Q: What does r2SCAN give for the (110) surface plane of CuTi2W (#123) (8.9 Å film)?
A: The work function is 4.5 eV.

Q: What does PBEsol give for the (110) surface plane of NbRu4Ti3 (#123) (8.7 Å film)?
A: The surface energy is 2.7 J/m2.

Task: estimate the r2SCAN+SOC result for Va_In (q = 0) in InMgSc2 (#47) (32-atom cell).
Answer: density of states within about 0.4 eV of the Fermi level 0.910 states/eV per atom

Task: estimate the BLYP result for the (0001) surface of AgCu8 (R-3) (6.3 Å film).
Answer: work function 4.3 eV

Q: What does r2SCAN give for Sb substituting for Pd (9-fold site) in Pd3S (Cmcm) (1 in 24)?
A: The substitution energy is 0.8 eV.

Task: estimate the HSE06 result for the (100) surface plane of EuF7Sn (#4) (11.8 Å film).
Answer: largest spin moment on one atom 5.922 μB

Q: What does HSE06 give for Al2Ir2La (#129)?
A: The density of states within about 0.2 eV of the Fermi level is 0.347 states/eV per atom.

Q: What does PBEsol give for AlBaGeZn2 (#5)?
A: The volume is 21 Å³/atom.

Q: What does PBEsol give for a film, in (001) orientation, of Na2O3Ti (about 8 Å thick)?
A: The electron affinity is 1.5 eV.

Q: What does r2SCAN give for Mn_Fe in L12 Fe3Ga (1 in 24)?
A: The density of states within about 0.4 eV of the Fermi level is 0.489 states/eV per atom, the spin polarisation near the Fermi level is -51.29 %, the net spin moment of the cell is 58.77 μB and the largest spin moment on one atom is 3.048 μB.

Task: estimate the r2SCAN result for HfNiPtZn (#216).
Answer: density of states within about 0.4 eV of the Fermi level 0.556 states/eV per atom

Task: estimate the PBEsol result for Va_Te (q = 0) in CdSTe2Zn2 (#21) (24-atom cell, from the pure elements).
Answer: formation energy 1.8 eV

Q: What does PBEsol give for a (110) film of MnFe3PtPd (about 8 Å thick (on the ordered crystal's own axes), with Cr for the outermost Mn) (remark: doubtful)?
A: The mean distance to the nearest neighbour is 2.471 Å, the height between the outermost atoms is 6.525 Å and the distance from a replaced site to the nearest atom of the rest of the film is 2.422 Å.

Task: estimate the PBEsol result for Si_Pd (q = 0) (site 1 of 3) in MgPd4Si3Sr2 (#115) (40-atom cell, from the pure elements).
Answer: formation energy 0.8 eV

Q: What does r2SCAN give for Va_Ir (q = 0) in AlIrO4 (#109) (48-atom cell)?
A: The mean outward shift of the defect site's first shell of neighbours is 0.114 Å and the largest shift of a host atom is 0.203 Å.

Q: What does r2SCAN+D3(BJ)-ATM give for Ba2AuAg3Sn4 (C222)?
A: The density of states within about 0.4 eV of the Fermi level is 0.446 states/eV per atom.

Q: What does r2SCAN+SOC give for a neutral Ta vacancy (site 1 of 3) in Ti5Ta3C4 (Cm) (24-atom cell)?
A: The density of states within about 0.4 eV of the Fermi level is 0.549 states/eV per atom.

Task: estimate the MS1 result for Ga2S2Se2Zn (#111).
Answer: volume 23 Å³/atom

Task: estimate the HSE06 result for Nb_Mo in MoSnW (#139) (1 in 10).
Answer: density of states within about 0.4 eV of the Fermi level 0.246 states/eV per atom

Q: What does r2SCAN+rVV10 give for a free-standing 2D crystal of As2CV2 (#166) (1 layer)?
A: The density of states within about 0.2 eV of the Fermi level is 0.634 states/eV per atom.

Q: What does rMS-RPBEl give for GaLa2Pt6 (#12)?
A: The density of states within about 0.4 eV of the Fermi level is 0.387 states/eV per atom.

Task: estimate the PET-OMat-S (machine-learned potential) result for Al4CrFe5 (#123).
Answer: lowest optical phonon at the zone centre (negative if imaginary) 103.5 cm⁻¹

Task: estimate the r2SCAN+rVV10 result for S4TaW (#160).
Answer: density of states within about 0.4 eV of the Fermi level 0.332 states/eV per atom

Q: What does HSE06 give for CrHf2Si2 (#127)?
A: The computed band gap is 0.0 eV.

Task: estimate the rMS-RPBEl result for ScSe (#187) (remark: doubtful: it includes the strain energy of another functional's geometry).
Answer: formation energy -1.5 eV/atom

Q: What does HSE06 give for huntite-type Al3B4O12Tm?
A: The computed gap between filled and empty levels is 4.618 eV and the largest spin moment on one atom is 1.963 μB.

In the lab, Cu2ZnGeS4 (I-42m) shows a band gap of 2.25 eV (stannite, 300 K, direct).
Task: estimate the HSE06 result for stannite Cu2ZnGeS4 (I-42m).
Answer: computed widest gap near the Fermi level 1.712 eV and computed gap between filled and empty levels 1.712 eV

Task: estimate the BEEF-vdW result for Al_Be in BeLi2SiTe4 (#82) (1 in 4).
Answer: substitution energy 0.6 eV

Q: What does rev-vdW-DF2 give for a sheet of Sc2S3 (P-3m1) (2 layers)?
A: The ionization energy is 7.1 eV.

Q: What does PBEsol give for a neutral C interstitial in BaCu2GaS4 (I-42m) (32-atom cell)?
A: The density of states within about 0.4 eV of the Fermi level is 0.308 states/eV per atom.

Q: What does PBEsol+DMFT give for the (11-20) surface plane of AlN2Ti (#166) (4.3 Å film)?
A: The largest lasting moment of a d shell in the paramagnet is 0.230 μB, the largest instantaneous moment of a d shell is 1.442 μB and the mass enhancement of the quasiparticles is 1.218.

Q: What does r2SCAN+SOC give for the (101) surface of Ca4AlSn3 (I4/mcm) (13.3 Å film)?
A: The work function is 3.1 eV.